{"formula": "monoclinic Zn2Sn2AsP3", "sg": "No. 5", "xc": "r2SCANh", "magnetization M [Bohr magnetons per atom]": 0.0}
{"formula": "trigonal BiCoTeO6", "sg": "No. 163", "xc": "r²SCAN", "magnetization M [Bohr magnetons per atom]": 0.0}
{"formula": "hexagonal YPt2Sn", "sg": "No. 194", "xc": "PBEsol", "magnetization M [Bohr magnetons per atom]": 0.0}
{"formula": "orthorhombic Li2PdO2", "sg": "No. 71", "xc": "HSE06", "magnetization M [Bohr magnetons per atom]": 0.0}
{"formula": "trigonal Sm2O2(CN2)", "sg": "No. 164", "xc": "r²SCAN", "remark": "4f moments left out", "magnetization M [Bohr magnetons per atom]": 0.0}
{"formula": "monoclinic Lu4Al2O9", "xc": "r2SCAN0", "magnetization M [Bohr magnetons per atom]": 0.0}
{"formula": "V6MoMn", "sg": "P4/mmm", "xc": "r²SCAN", "magnetization M [Bohr magnetons per atom]": 0.0}
{"formula": "tetragonal CuGa2AsTe2", "sg": "No. 119", "xc": "r²SCAN", "magnetization M [Bohr magnetons per atom]": 0.0}
{"formula": "tetragonal ZrPd6Cu", "sg": "No. 123", "xc": "r²SCAN", "magnetization M [Bohr magnetons per atom]": 0.0}
{"formula": "tetragonal double perovskite Sr2ZnWO6", "xc": "r²SCAN", "magnetization M [Bohr magnetons per atom]": 0.0}
{"formula": "tetragonal TiOF", "sg": "No. 123", "xc": "r2SCAN+rVV10", "remark": "the magnetic order is undecided", "magnetization M [Bohr magnetons per atom]": 0.0}
{"formula": "orthorhombic Na2AgSb", "sg": "No. 63", "xc": "r²SCAN", "magnetization M [Bohr magnetons per atom]": 0.0}
{"formula": "Ba3Ga4", "sg": "Immm", "xc": "r2SCAN+rVV10", "remark": "the magnetic order is undecided", "magnetization M [Bohr magnetons per atom]": 0.0}
{"formula": "triclinic Na2Ni7O14", "sg": "No. 2", "xc": "r2SCANh", "magnetization M [Bohr magnetons per atom]": 0.0}
{"formula": "tetragonal ZrTaN", "sg": "No. 129", "xc": "r²SCAN", "magnetization M [Bohr magnetons per atom]": 0.0}
{"formula": "monoclinic Y2Os3B5", "sg": "No. 5", "xc": "r²SCAN", "magnetization M [Bohr magnetons per atom]": 0.0}
{"formula": "monoclinic Sr2LaSbO6", "sg": "No. 14", "xc": "HSE06", "magnetization M [Bohr magnetons per atom]": 0.0}
{"formula": "cubic Y2HgO4", "sg": "No. 227", "xc": "r2SCANh", "magnetization M [Bohr magnetons per atom]": 0.0}
{"formula": "monoclinic Ta3SBr7", "sg": "No. 8", "xc": "r2SCAN+rVV10", "magnetization M [Bohr magnetons per atom]": 0.0}
{"formula": "hexagonal LaHCl2", "sg": "No. 194", "xc": "rev-vdW-DF2", "magnetization M [Bohr magnetons per atom]": 0.0}
{"formula": "tetragonal Sc5Bi4Se", "sg": "No. 139", "xc": "r²SCAN", "magnetization M [Bohr magnetons per atom]": 0.0}
{"formula": "Ba2MnZn2As2O2", "sg": "I4/mmm", "xc": "r²SCAN", "remark": "the magnetic order is undecided", "magnetization M [Bohr magnetons per atom]": 0.5}
{"formula": "orthorhombic Ta7Mo", "sg": "No. 65", "xc": "r2SCAN+rVV10", "magnetization M [Bohr magnetons per atom]": 0.0}
{"formula": "PdCd2Ga", "sg": "F-43m", "xc": "r²SCAN", "magnetization M [Bohr magnetons per atom]": 0.0}
{"formula": "trigonal LiNb2Ru3", "sg": "No. 164", "xc": "r²SCAN", "magnetization M [Bohr magnetons per atom]": 0.0}
{"formula": "monoclinic Cu2HgIn2S5", "sg": "No. 8", "xc": "r²SCAN", "magnetization M [Bohr magnetons per atom]": 0.0}
{"formula": "tetragonal CuHg2AlSe4", "sg": "No. 82", "xc": "r²SCAN", "magnetization M [Bohr magnetons per atom]": 0.0}
{"formula": "orthorhombic ZrNiB4", "sg": "No. 65", "xc": "r²SCAN", "magnetization M [Bohr magnetons per atom]": 0.0}
{"formula": "tetragonal GdIrGa5", "sg": "No. 123", "xc": "r²SCAN", "magnetization M [Bohr magnetons per atom]": 0.0}
{"formula": "trigonal Li3Cu2Al4", "sg": "No. 164", "xc": "r²SCAN", "magnetization M [Bohr magnetons per atom]": 0.0}
{"formula": "monoclinic LaSiTe3", "sg": "No. 14", "xc": "r²SCAN", "magnetization M [Bohr magnetons per atom]": 0.0}
{"formula": "orthorhombic BaPt2In5", "sg": "No. 71", "xc": "r²SCAN", "magnetization M [Bohr magnetons per atom]": 0.0}